Simulation summary

| Crystal | Symmetry | System | Method | Remark | Result | experiment |
|---|---|---|---|---|---|---|
| TaPd6Te (tantalum palladium telluride) | P4/mmm | point defect Pd(Te)[0], 32-atom host supercell | optB88-vdW | - | density of states within about 0.4 eV of the Fermi level 0.516 states/eV per atom | - |
| CdCo2F6 (cadmium cobalt fluoride) | P-31m | (11-20) slab, 10.3 Å thick layer | DFT-r2SCAN | - | surface energy 0.7 J/m² | - |
| Cs2In2As2O (010) | C2/m | 10.8 Å thick layer | HSEsol | - | electron affinity 2.7 eV | - |
| La2CuAl6Si4 (lanthanum copper aluminum silicide) | R-3m | (10-11) slab, 7.2 Å thick layer | DFT-r2SCAN | - | surface energy 1.2 J/m² | - |
| Nb3AsTe3 | P63/m | I substituting for Te, 1 in 18 | N12 | - | density of states within about 0.4 eV of the Fermi level 0.487 states/eV per atom | - |
| BaNi2Si (barium nickel silicide) | R-3m | - | r2SCAN+rVV10 | - | volume 19 Å³ per atom | - |
| Ga7NP2As4 | P1 | point defect Vac(Ga)[0] (site 3 of 7), 28-atom host supercell | DFT-HSE06 | doubtful: the cells may differ in a second way, such as a distortion that only some of them made, so their differences needn't come from the stated change | theoretical widest gap near the Fermi level 0.621 eV | - |
| intermetallic Mg5Sc4 | I4/mmm | - | DFT-HSE06 | doubtful: the average over energy may be far from the value at the Fermi level itself, and can even change the other way | density of states within about 0.4 eV of the Fermi level 0.718 states/eV per atom | - |
| Zr4Ru | I4/m | neutral Ru vacancy, 25-atom cell, Ru-rich | DFT-HSE06 | doubtful: it includes the strain energy of another functional's geometry | formation energy 2.4 eV | - |
| Sc2Rh5P2 (scandium rhodium phosphide) | P4/mmm | - | DFT-r2SCAN | - | lattice constant a 3.993 Å; lattice constant c 8.392 Å | - |
| intermetallic TiIrPdCu (110) | F-43m | 6.4 Å thick layer | DFT-HSE06 | doubtful: it includes the strain energy of another functional's geometry | surface energy 2.0 J/m² | - |
| sodium aurate (NaAuO2) | Cmcm | point defect Co(Au), substitution level 1/8 | DFT-HSE06 | - | theoretical widest gap near the Fermi level 2.853 eV; theoretical gap between filled and empty levels 2.853 eV; net spin moment of the cell 2 μB; largest spin moment on one atom 1.796 μB | - |
| TiTa2W2Mo4 | C2/m | (001) surface, 13.4 Å film | DFT-PBEsol | - | work function 4.7 eV | - |
| Ba2HgPSb | P21/m | - | DFT-HSE06 | - | formation energy -1.0 eV per atom | - |
| CuNiP (copper nickel phosphide) | F-43m | point defect Au(Ni), substitution level 1/8 | DFT-r2SCAN | - | density of states within about 0.4 eV of the Fermi level 0.565 states/eV per atom | - |
| intermetallic Pt2Ni3Sn4 | P3m1 | point defect Sn(Pt)[0] (8-fold site), relative to the pure elements, supercell of 36 atoms | DFT-r2SCAN | - | formation energy 1.9 eV | - |
| indium(III) sulfide (In2S3) | R-3c | (10-10) slab, 5.7 Å thick layer | sX-LDA | - | theoretical band gap 2.5 eV | bulk In2S3 (I41/amd): band gap = 2.1 eV |
| ordered Zr0.8Ti0.2N | I4/m | - | DFT-r2SCAN | - | lattice constant a 7.154 Å; lattice constant c 4.537 Å | - |
| LiMnO4 | Cmcm | - | B1WC | - | theoretical widest gap near the Fermi level 2.625 eV; theoretical gap between filled and empty levels 2.625 eV | - |
| Fe2CrO5 | C2/c | - | optB88-vdW | - | density of states within about 0.4 eV of the Fermi level 0.687 states/eV per atom; largest spin moment on one atom 2.155 μB | - |
| Ti2Si2MoC5 | P3m1 | point defect Mg(Ti) (site 1 of 2), substitution level 1/8 | rMS-RPBEl | doubtful: it includes the strain energy of another functional's geometry | substitution energy 2.2 eV | - |
| Mn5Ga6 | Immm | (001) surface, 5.9 Å film | HSE12 | doubtful: it includes the strain energy of another functional's geometry | surface energy 0.6 J/m² | - |
| BiSbSe3 | Pmn21 | point defect O(i)[0], relative to the pure elements, supercell of 40 atoms | rVV10 | - | formation energy -0.8 eV | - |
| chalcopyrite zinc germanium arsenide | - | point defect Cr(Ge), substitution level 1/8 | BEEF-vdW | - | theoretical widest gap near the Fermi level 0.359 eV; theoretical gap between filled and empty levels 0.359 eV | undoped ZnGeAs2 (chalcopyrite, I-42d): band gap = 1.15 eV (at Γ) |